Relaxed structures from a DFT study of an ordered monolayer of the phosphonic acid C12H27O3P (R-PO(OH)2 → RPO3H* + ½ H2, R = dodecyl) on bare Nb(110)

They can include metastable forms, forms that only their symmetry keeps from distorting, and reference structures, such as a clean host or a free molecule. Many lattices were held, and may come from another functional. Learned potentials proposed many of the starting structures, and made any amorphous part.

A slab (24 C, 52 H, 28 Nb, 6 O and 2 P atoms), relaxed in rev-vdW-DF2 with the first 14 atoms held:
112
Lattice="4.7545 10.7582 0 -3.8036 2.6895 0 0 0 48" pbc="T T F"
Nb -1.902 1.345 1
Nb -2.853 4.034 1
Nb 0 4.034 1
Nb -0.951 6.724 1
Nb 1.902 6.724 1
Nb 0.951 9.413 1
Nb 3.804 9.413 1
Nb 0 0 3.329
Nb -0.951 2.689 3.329
Nb -1.902 5.379 3.329
Nb 0.951 5.379 3.329
Nb 0 8.069 3.329
Nb 2.853 8.069 3.329
Nb 1.902 10.758 3.329
Nb -2.839 4.033 5.626
Nb -0.953 6.732 5.636
Nb 1.905 6.744 5.645
Nb 2.85 12.083 5.627
Nb 0.008 4.038 5.699
Nb 0.956 9.434 5.671
Nb 3.787 9.395 5.665
Nb -0.018 8.111 7.738
Nb 0.957 13.419 7.712
Nb -1.891 5.387 7.852
Nb -0.954 2.622 8.006
Nb 0.975 5.44 8.081
Nb 2.845 8.097 8.135
Nb 1.893 10.768 8.097
O -0.674 2.912 10.194
O -1.859 5.212 10.206
O 0.626 5.178 10.22
O 2.711 8.259 10.257
O 2.051 10.754 10.277
H -2.804 4.934 10.392
P -0.565 4.364 10.701
H 1.148 11.999 10.888
P 2.783 9.598 10.996
O 4.303 10.001 11.249
H -0.028 9.47 12.037
H -2.856 3.985 12.35
H 0.635 7.855 12.29
C -0.709 4.318 12.497
H -1.914 2.523 12.562
C 2.07 9.444 12.643
C 0.642 8.885 12.695
C -1.989 3.572 12.9
H 0.194 3.829 12.904
H -0.707 5.362 12.86
H 2.108 10.455 13.094
H 2.755 8.813 13.237
H 1.81 6.225 13.701
H -1.325 7.305 13.992
H -0.64 0.809 14.052
C 0.131 8.903 14.138
C -1.281 8.357 14.34
H 1.08 12.691 14.301
C -2.318 3.616 14.39
H 0.169 9.944 14.521
C 0.123 0.29 14.666
H -2.323 4.666 14.743
H 0.833 8.332 14.78
H -1.531 3.1 14.973
H -0.053 5.728 15.46
H 0.644 4.129 15.746
H 2.325 11.02 15.731
C 2.086 5.741 15.805
H 3.051 9.431 16
C -0.304 0.321 16.13
C 0.69 5.186 16.077
H 2.13 6.797 16.143
H -0.982 7.888 16.431
C 3.063 10.48 16.358
H -0.294 1.367 16.496
H -3.365 2.469 16.749
H -1.854 5.231 17.224
H 0.488 10.475 17.418
H -1.137 3.643 17.514
C 0.286 5.272 17.55
H 1.207 8.886 17.705
C -1.101 4.701 17.841
C 2.616 10.526 17.816
H 0.324 6.33 17.878
C 1.225 9.939 18.05
H 1.038 4.741 18.167
H 2.634 11.576 18.171
H 3.352 9.985 18.444
H 0.161 2.022 18.994
H 2.459 7.24 19.134
H -2.898 3.135 19.28
C -1.501 4.787 19.313
H -0.609 8.352 19.433
C 0.786 10.004 19.512
C -2.878 4.194 19.608
H -1.48 5.846 19.638
C -0.597 9.41 19.765
H -0.741 4.268 19.93
H 0.799 11.059 19.85
H 1.531 9.479 20.141
H -1.629 1.436 20.777
H 0.626 6.673 20.875
C 0.528 1.583 21.082
H 3.92 10.637 21.095
H 1.397 5.106 21.203
C 2.775 6.795 21.231
C -0.833 0.948 21.366
H 0.521 2.642 21.402
C 1.402 6.174 21.479
H 2.772 7.854 21.553
H -2.498 3.776 21.694
H -0.271 8.979 21.858
H -1.106 1.025 22.429
H 1.104 6.248 22.537

A slab (24 C, 52 H, 28 Nb, 6 O and 2 P atoms), relaxed in rev-vdW-DF2 with the first 14 atoms held:
112
Lattice="4.7545 10.7582 0 -3.8036 2.6895 0 0 0 48" pbc="T T F"
Nb -1.902 1.345 1
Nb -2.853 4.034 1
Nb 0 4.034 1
Nb -0.951 6.724 1
Nb 1.902 6.724 1
Nb 0.951 9.413 1
Nb 3.804 9.413 1
Nb 0 0 3.329
Nb -0.951 2.689 3.329
Nb -1.902 5.379 3.329
Nb 0.951 5.379 3.329
Nb 0 8.069 3.329
Nb 2.853 8.069 3.329
Nb 1.902 10.758 3.329
Nb -1.905 1.395 5.615
Nb -0.931 6.707 5.605
Nb 0.013 4.017 5.661
Nb -2.866 4.057 5.698
Nb 1.923 6.738 5.677
Nb 0.943 9.4 5.687
Nb 3.773 9.413 5.656
Nb 1.07 5.316 7.811
Nb 1.89 10.87 7.785
Nb -0.97 2.726 7.949
Nb -1.859 5.417 7.937
Nb -0.016 7.987 7.954
Nb 4.565 10.86 7.978
Nb 2.815 8.074 8.053
O -1.623 3.955 9.741
O 0.637 10.806 9.689
O 1.319 8.339 9.772
O -0.219 0.519 10.2
H 0.701 3.312 10.554
P 1.095 9.633 10.595
P -2.762 3.874 10.791
H 3.178 10.409 10.846
O 0.762 2.664 11.323
H 2.71 6.572 11.282
O 2.408 10.036 11.384
C -0.145 9.318 11.849
H -1.968 1.964 11.851
H 0.24 7.19 11.958
C -2.274 2.949 12.25
H -0.206 10.212 12.496
H -1.375 3.409 12.691
C 0.068 8.031 12.655
H 4.185 10.718 12.728
H 1.768 4.923 12.873
C -3.419 2.778 13.262
H 0.975 8.121 13.283
C -1.149 7.72 13.527
H 1.794 11.445 13.549
H -0.743 5.603 13.697
H 0.276 1.008 13.864
H 2.446 5.889 14.196
H 3.212 9.174 14.233
C 1.517 12.317 14.171
C -0.988 6.453 14.364
H 0.716 3.276 14.48
H -2.392 1.717 14.869
H -0.121 6.566 15.046
C 4.047 9.302 14.952
C -2.239 6.121 15.177
H 0.657 9.878 15.185
H -1.784 4.021 15.466
H 3.763 10.164 15.586
H 1.287 4.305 15.798
H 2.05 7.571 15.825
C 0.358 10.738 15.818
H -0.387 1.709 16.136
C -2.086 4.895 16.076
C 2.869 7.709 16.56
H 1.178 10.869 16.552
H -1.254 5.063 16.788
H -0.529 8.286 16.811
C 0.443 1.873 16.853
H -2.924 2.463 17.165
H 2.567 8.572 17.184
C -0.822 9.153 17.436
H 0.144 2.752 17.457
H 0.873 5.977 17.476
C -3.234 3.342 17.763
H 3.221 10.906 17.779
C 1.699 6.132 18.198
H 0.005 9.293 18.16
H -2.417 3.51 18.492
H -1.686 6.716 18.472
C 4.031 11.089 18.513
H 1.4 7.002 18.814
H 0.681 11.691 18.873
H -1.041 1.217 19.093
C 1.83 4.898 19.091
H -0.283 4.436 19.163
H 2.046 9.366 19.405
C 4.143 9.885 19.448
H -1.137 7.739 19.803
C 0.558 4.571 19.873
H 0.975 2.464 20.106
C 2.833 9.549 20.162
H 1.127 12.767 20.203
H 0.281 5.436 20.506
H 3.272 7.442 20.533
C 0.687 3.32 20.744
H 2.496 10.43 20.739
H -1.437 2.828 20.819
C 2.946 8.338 21.088
C -0.592 2.984 21.51
H 1.522 3.459 21.456
H 1.983 8.103 21.569
H 3.684 8.518 21.887
H -0.476 2.067 22.109
H -0.873 3.801 22.195

A slab (24 C, 52 H, 28 Nb, 6 O and 2 P atoms), relaxed in rev-vdW-DF2 with the first 14 atoms held:
112
Lattice="4.7545 10.7582 0 -3.8036 2.6895 0 0 0 48" pbc="T T F"
Nb -1.902 1.345 1
Nb -2.853 4.034 1
Nb 0 4.034 1
Nb -0.951 6.724 1
Nb 1.902 6.724 1
Nb 0.951 9.413 1
Nb 3.804 9.413 1
Nb 0 0 3.329
Nb -0.951 2.689 3.329
Nb -1.902 5.379 3.329
Nb 0.951 5.379 3.329
Nb 0 8.069 3.329
Nb 2.853 8.069 3.329
Nb 1.902 10.758 3.329
Nb -1.897 1.344 5.56
Nb -2.828 4.046 5.658
Nb -0.008 4.04 5.697
Nb -0.968 6.716 5.658
Nb 1.916 6.75 5.659
Nb 0.954 9.407 5.706
Nb 3.784 9.395 5.659
Nb 0.942 5.456 7.85
Nb 0.961 13.43 7.762
Nb -1.031 2.613 7.907
Nb 0.005 8.029 7.914
Nb 1.978 10.829 7.896
Nb -1.887 5.368 8.056
Nb 2.824 8.083 8.088
O 1.308 4.127 9.72
O -1.249 3.879 9.754
O -0.37 9.351 9.808
O 2.164 9.541 9.767
H 0.811 11.836 10.479
P 0.033 4.088 10.596
P 0.894 9.695 10.639
H -0.22 6.193 10.69
H 0.468 1.907 11.215
O 0.81 11.17 11.239
O -0.105 5.473 11.383
H 1.277 7.654 11.725
C 0.203 2.795 11.823
H -1.92 2.396 12.014
C 0.986 8.654 12.094
H -1.159 8.358 12.204
H 1.088 3.031 12.441
C -1.039 2.506 12.672
H 1.827 9.024 12.708
H 4.065 11.136 12.784
C -0.325 8.585 12.894
H -1.243 3.357 13.349
H -0.545 9.575 13.336
C -0.853 1.221 13.484
H -0.001 6.553 13.51
H 1.799 11.583 13.784
H 1.379 4.602 14.029
C -0.268 7.513 13.983
H 0.071 1.299 14.092
C 2.718 11.662 14.396
H 3.087 9.53 14.514
C -1.582 7.336 14.747
H 0.546 7.744 14.694
H -1.398 5.197 14.937
H -2.203 1.751 15.092
C 2.912 10.38 15.205
H 2.024 5.532 15.383
H 0.806 9.988 15.513
C -1.574 6.068 15.6
H 0.078 3.126 15.733
H 3.836 10.461 15.811
C 1.731 10.058 16.119
H 2.097 7.926 16.234
H -0.707 6.095 16.289
C 0.955 3.138 16.409
H -2.657 3.676 16.497
H 1.567 10.905 16.815
C 1.91 8.772 16.925
H 0.79 3.986 17.102
C -2.79 4.522 17.202
H -0.207 8.409 17.187
H -1.125 1.57 17.454
H 2.82 8.851 17.55
H -1.883 4.524 17.837
C 0.707 8.448 17.811
H 1.008 6.307 17.867
C -0.21 1.57 18.078
H 0.931 12.864 18.127
H 0.545 9.28 18.524
C 0.847 7.137 18.584
C -0.114 0.253 18.849
H -0.335 2.406 18.795
H -1.277 6.802 18.835
H 1.758 7.171 19.211
H 2.514 10.773 19.187
H -2.983 2.933 19.442
H -0.086 4.68 19.483
C -0.364 6.821 19.461
H 3.646 8.598 19.781
C 3.452 10.749 19.774
C -0.239 5.497 20.215
H -0.515 7.644 20.188
H -2.377 5.154 20.489
C 3.551 9.418 20.52
H 3.371 11.576 20.507
H 0.675 5.517 20.837
H 1.412 9.158 20.871
C -1.452 5.185 21.089
H 0.683 12.089 21.109
C 2.359 9.148 21.436
H -1.348 4.213 21.597
H -1.589 5.956 21.866
H 2.443 8.168 21.934
H 2.282 9.916 22.223
